First-principles data

Formula & Symmetry & Case & Theory & Remark & Result \\
\hline
amorphous In-Ga oxide (In:Ga = 2:1) & - & H atom (of a hydroxyl; nearest O at 1.016 and 1.54 Å; its O has Ga at 1.91 Å (which has 4 O), Ga at 1.95 Å (5 O)) at interstitial H (charge +1; as a hydroxyl; nearest metals Ga at 2.3 Å, Ga at 2.5 Å, In at 2.7 Å, In at 3.1 Å and In at 3.3 Å) & LAK on r²SCAN geometries & such values missed their lab check, which had only other elements; a learned potential made the glass; includes a lasting rearrangement of the glass & electric quadrupole coupling constant C_Q of the ²H nucleus 0.152 MHz; asymmetry parameter of the nuclear quadrupole interaction 0.17 \\
Y,Ta co-doped antipolar orthorhombic Pbca ZrO2 with 12.5% Y and 12.5% Ta on the cation sites & - & stress-free, Zr24Y4Ta4O64 SQS supercell, one configuration & HSE06 on r²SCAN+rVV10 geometries & not checked against measurements & energy difference from the polar Pca2_1 phase, E − E(Pca2_1) -5.1 meV per formula unit \\
β-Si3N4(0001) surface with OH and NH densities of 6.0 and 6.0 nm⁻², respectively & - & reaction O-H* + Hf(OtBu)4 → O-Hf(OtBu)3* + tBuOH (Hf(OtBu)4 = tetrakis(tert-butoxo)hafnium), 1.50 nm² surface unit cell, gas-phase pressure of 10 Pa & transition-state theory on optB88-vdW//r²SCAN+rVV10 & r2SCAN+rVV10 missed its lab check on sticking probabilities; the slab has a lower form & log10 of the site-normalized net reaction rate in s⁻¹ at 150 °C, with competing channels neglected 3.8; log10 of the site-normalized net reaction rate in s⁻¹ at 250 °C, with competing channels neglected 2.1; log10 of the site-normalized net reaction rate in s⁻¹ at 350 °C, with competing channels neglected 0.7; log10 of the site-normalized net reaction rate in s⁻¹ at 450 °C, with competing channels neglected -0.3 \\
Pt3NaO4 & Pm-3n & DFT-r2SCAN optimised crystal structure & PBEsol + Boltzmann transport with a constant relaxation time & the same calculation in r2SCAN missed its lab check on Hall coefficients for a constant mean free path & ordinary low-field Hall coefficient RH at 295 K (negative for electrons) 1.29 ×10⁻¹⁰ m³/C \\
a-In–Ga–Zn–O with cation ratio In:Ga:Zn = 3:1:2 & - & O atom (bonded to 2 In and 2 Zn; 3.01 Å from the defect) at interstitial H (charge -1; as H on metal; nearest metals Zn at 1.7 Å, In at 1.9 Å, Ga at 2.4 Å, Zn at 3.2 Å and In at 3.3 Å) & LAK on r²SCAN geometries & such values missed their lab check; a learned potential made the glass; usually not the lowest form at this charge & C_Q(¹⁷O) -2.38 MHz \\
sinoite (disilicon dinitride oxide) & - & nitrogen-site vacancy (VN), charge +2, spin 1/2, about C1 symmetry, nucleus: Si with 1 O at 1.62 Å and 3 N at 1.71 to 1.75 Å, 2.91 Å from the atom with the most spin & r²SCAN on HSE06 geometries & this charge is never the stable one; the isotropic part lacks core polarization & ²⁹Si isotropic hf coupling (Axx + Ayy + Azz)/3 -14.0 MHz; anisotropic HF interaction constant b for ²⁹Si (defined by A∥ = a + 2b) -1.34 MHz \\
amorphous Al2O3 surface with an OH density of 7.2 nm⁻² & - & reaction O-H* + InCp → O-In* + CpH (InCp = (cyclopentadienyl)indium), 1.11 nm² surface unit cell, gas-phase pressure of 10 Pa & transition-state theory on optB88-vdW//r²SCAN+rVV10 & r2SCAN+rVV10 missed its lab check on sticking probabilities; one patch of a glass that a learned potential made; the adsorbed molecule has a nearly broken bond; the slab has a lower form & Arrhenius activation energy for reaction from the adsorbed state (250 °C) 0.69 eV; decadic logarithm of the rate coefficient in s⁻¹ for reaction out of the adsorbed state at 250 °C 6.5 \\
baddeleyite (zirconia) & - & carbon–carbon complex (CO–CO), charge +2, on the O site with 3 Zr at 2.05 to 2.16 Å, atom: C with 1 C at 1.25 Å and 3 Zr at 2.38 to 2.72 Å, part of the defect & HSE06 ΔSCF on r²SCAN geometries & such values missed their lab check & C 1s BE shift referenced to the C_i defect with charge +4 -8.31 eV \\
interstitial O near the interface of amorphous HfO2 on amorphous SiO2 & - & 0.3 Å into the amorphous HfO2 from interface 2, bonded to 2 O at charge +2, bonded to 1 Hf + 1 Si at charge -2, Fermi level at the VBM of amorphous HfO2, against O2 molecules & r²SCAN & one site in one model; the defect moves or rebonds away from this site; not checked against measurements & formation energy (q = -1) 2.43 eV \\
CuHf2Ge4 & Cmcm & relaxed using the r2SCAN functional, c the shortest axis and b the longest & r²SCAN + Boltzmann transport with a constant mean free path & not checked against measurements & orbital contribution to the transverse MR ratio (3-axis avg., B·λ = 100 T·nm) 3.9 %; orbital contribution to the transverse MR ratio (3-axis avg., B·λ = 1000 T·nm) 84 %; longitudinal orbital MR ratio [ρ(B) − ρ(0)]/ρ(0) at Bℓ = 100 T nm, three-axis mean 2.0 %; longitudinal orbital MR ratio [ρ(B) − ρ(0)]/ρ(0) at Bℓ = 1000 T nm, three-axis mean 24 % \\
VO2(OH)2⁻ (aq) & - & tetrahedral, S = 0 & B3LYP-D4/C-PCM with no outer waters & - & highest harmonic frequency 3784 1/cm \\
gas-phase dissociative ionization e⁻ + InMe2(AsH3) → InMe(AsH3) + CH3⁺ + 2 e⁻ & - & - & CCSD(T)//ωB97X-D3(BJ) & not checked against measurements & thermochemical threshold at 0 K 10.90 eV \\
polar orthorhombic (Pca21) HfO2 with La on 6.25% of the cation sites and F on 3.12% of the anion sites & - & stress-free, one quasi-random Hf30La2O62F2 cell, single domain, axis 1 the long one and 3 along the polarization as counted from fluorite & r²SCAN+rVV10 & - & e33^clamped-ion 0.58 C/m2; e33^int -2.03 C/m2; clamped-ion elastic constant C33 440 GPa \\
H-terminated 4H-SiC(0001) (one H per surface Si) & - & F atom (bonded to Si of the surface; accepting an H bond from F) of reacted XeF2 (split into Xe (with no bond to the surface), HF (with H from the slab, with no bond to the surface) and F (on Si)), adsorbed at an areal density of 1.02/nm² & r²SCAN ΔSCF on r²SCAN+rVV10 geometries & its lab check passed, but had no case like this; other products may be lower & F 1s XPS peak position on a binding-energy scale zeroed at the adsorbate-free surface's vacuum level and calibrated with one measured line 691.36 eV \\
gaseous OsOCl2⁻ & - & doublet, anion of: dichlorooxoosmium & ωB97X-D3(BJ) & - & energy of zero-point vibrations 0.134 eV \\
solution-phase reaction H2O + Si(OH)3(CH2Cl) → CH3Cl + Si(OH)4 (solvent: water) & - & non-ionized species at 1 mol·L⁻¹ in pure water, solvent not modeled explicitly & DLPNO-CCSD(T)/CBS//B3LYP-D4 plus ωB97M-V/SMD solvation & checked against only a few measurements & ΔG at 25 °C -112.6 kJ mol⁻¹ \\